{"formula": "bare TiN(100) slab", "case": "reaction GaMe3 → GaMe2* + Me* (GaMe3 = trimethylgallium) at a full inhibitor layer of aniline (bound by aniline → C6H6N* + ½ H2; 4.5 per nm²), less one molecule per cell,, 1.78 nm² surface unit cell", "xc": "optB88-vdW//r²SCAN+rVV10", "remark": "not checked against measurements; from a constrained structure, not a true saddle", "transition-state energy relative to the separated reactants [eV]": -0.25, "activation energy from the adsorbed state [eV]": 0.66, "shift of the transition-state energy by the inhibitor, inhibited less uninhibited surface, each at its best site [eV]": -0.19}
{"formula": "bare (110) face of molybdenum", "case": "reaction HfCp2Me2 → C12H15Hf* + H* (by C-H scission; HfCp2Me2 = bis(cyclopentadienyl)dimethylhafnium), 1.12 nm² surface unit cell", "xc": "r²SCAN+rVV10", "remark": "this method missed its lab check on barriers; a lower path may exist; other bonds change too; the saddle may be that of another motion", "transition-state energy relative to the separated reactants [eV]": -1.08}
{"formula": "bare (110) face of tungsten", "case": "reaction AlEt3 → C6H14Al* + H* (by C-H scission; AlEt3 = triethylaluminium) at a full inhibitor layer of butanethiol (bound by BuSH → C4H9S* + ½ H2; 6.1 per nm²), 1.48 nm² surface unit cell", "xc": "r²SCAN+rVV10", "remark": "not checked against measurements; from a constrained structure, not a true saddle", "transition-state energy relative to the separated reactants [eV]": 3.16, "activation energy from the adsorbed state [eV]": 3.68, "shift of the transition-state energy by the inhibitor, inhibited less uninhibited surface, each at its best site [eV]": 5.53}
{"formula": "a-SiO2 slab with 4.1 surface OH per nm²", "case": "reaction O-[C3H9Si]* + Si(NCO)4 → O-Si(NCO)3* + [C3H9Si]NCO at a full inhibitor layer of (dimethylamino)trimethylsilane (bound by SiMe3(NMe2) + H* → SiC3H9* + C2H7N; 2.8 per nm²), less one molecule per cell,, 1.45 nm² surface unit cell", "xc": "r²SCAN+rVV10", "remark": "not checked against measurements; one patch of a glass that a learned potential made; the slab has a lower form", "transition-state energy relative to the separated reactants [eV]": 1.55, "activation energy from the adsorbed state [eV]": 2.47, "ΔE_rxn (separated reactants → adsorbed products) [eV]": -0.61, "reaction energy from the separated reactants to the separated products [eV]": -0.17}
{"formula": "bare (110) face of copper", "case": "reaction Hf(NMe2)4 → C8H23HfN4* + H* (by C-H scission; Hf(NMe2)4 = tetrakis(dimethylamido)hafnium) at a full inhibitor layer of aniline (bound by aniline → C6H6N* + ½ H2; 3.7 per nm²), less one molecule per cell,, 1.08 nm² surface unit cell", "xc": "r²SCAN+rVV10", "remark": "not checked against measurements", "transition-state energy relative to the separated reactants [eV]": -0.91, "activation energy from the adsorbed state [eV]": 0.78, "ΔE_rxn (separated reactants → adsorbed products) [eV]": -0.95}
{"formula": "bare (0001) face of ruthenium", "case": "reaction Si(NCO)4 → Si(NCO)3* + NCO* at a full inhibitor layer of (dimethylamino)trimethylsilane (bound by SiMe3(NMe2) → SiC5H14N* + ½ H2; 1.9 per nm²), less one molecule per cell,, 1.57 nm² surface unit cell", "xc": "optB88-vdW//r²SCAN+rVV10", "remark": "not checked against measurements; an unconfirmed saddle", "transition-state energy relative to the separated reactants [eV]": -1.79, "activation energy from the adsorbed state [eV]": 1.52, "shift of the transition-state energy by the inhibitor, inhibited less uninhibited surface, each at its best site [eV]": -0.56}
{"formula": "a-HfO2 slab with 6.7 surface OH per nm²", "case": "reaction [C8H17S]* + HfCp(NMe2)3 → NMe2* + [C8H17S]Hf(C5H5)(NMe2)2 (HfCp(NMe2)3 = (cyclopentadienyl)tris(dimethylamido)hafnium) at a full inhibitor layer of 1-octanethiol (bound by OctSH + OH* → C8H17S* + H2O; 4.2 per nm²), less one molecule per cell,, 1.19 nm² surface unit cell", "xc": "optB88-vdW//r²SCAN+rVV10", "remark": "not checked against measurements; from a constrained structure, not a true saddle; one patch of a glass that a learned potential made", "transition-state energy relative to the separated reactants [eV]": 0.07, "activation energy from the adsorbed state [eV]": 1.28}
{"formula": "a-Al2O3 slab with 7.2 surface OH per nm²", "case": "reaction O-H* + MoO2(acac)2 → O-MoO2(acac)* + Hacac (MoO2(acac)2 = bis(acetylacetonato)dioxomolybdenum) at a full inhibitor layer of acetic acid (bound by AcOH + OH* → C2H3O2* + H2O; 5.4 per nm²), less one molecule per cell,, 1.11 nm² surface unit cell", "xc": "ωB97M-V//r²SCAN+rVV10", "remark": "not checked against measurements; one patch of a glass that a learned potential made; the inhibitors move aside, over an unknown barrier; the reference layer relaxed to a lower form; the slab has a lower form", "transition-state energy relative to the separated reactants [eV]": 1.09, "activation energy from the adsorbed state [eV]": 2.46, "ΔE_rxn (separated reactants → adsorbed products) [eV]": 0.78, "reaction energy from the separated reactants to the separated products [eV]": -0.21}